First-principles data

Compound  Space group  System  Method  Result  observed
orthorhombic MoW3O12  Pmm2  -  DFT-PBE  lattice constant a 5.348 angstrom; unit cell dimension b 10.70 angstrom; lattice constant c 4.020 angstrom; density 6.059 g/cc; mean NN distance 1.831 angstrom; shortest O–neighbor distance in the first coordination shell 1.717 angstrom  -
tetragonal ZnSnO2  P4mm  -  PBE+D3+U  theoretical smallest direct gap 1.775 eV  -
hexagonal YLu  P-6m2  -  SevenNet-l3i5 (machine-learned potential)  average volume per atom 31.2 Å³ per atom  -
theta-tantalum mononitride  P-6m2  +1% equibiaxial strain in (0001), other strain components zero  CHGNet 0.3.0 (machine-learned potential)  lowest optical-branch frequency at the BZ center (negative for an imaginary mode) 365.0 cm^-1  -
tetragonal SnPbSeTe  P4/mmm  +3% isotropic strain within the (001) plane  MACE-MPA-0 (machine-learned potential)  strain-induced change in total energy 16.24 meV per atom; average in-plane stress (tensile positive) 2.539 GPa  -
tetragonal RuTiSr2O6  P4/mbm  -  WC  theoretical energy gap 0.00 eV  -
cubic rubidium chloride  Pm-3m  +3% equibiaxial strain in (111), other strain components zero  DFT-PBE  lowest optical-branch frequency at the BZ center (negative for an imaginary mode) 60.07 cm^-1; ε_∞ (isotropic average) 2.512; static refractive index n(0) averaged over directions 1.585; linear birefringence (e-ray index minus o-ray index) 0.003  unstrained RbCl (Fm-3m): electronic permittivity 2.18 (298 K); unstrained RbCl (cubic, Fm-3m): refractive index 1.4936 (at 589 nm)
hcp gold  -  -  MACE-MPA-0 (machine-learned potential)  lowest optical-branch frequency at the BZ center (negative for an imaginary mode) 38.50 cm^-1  -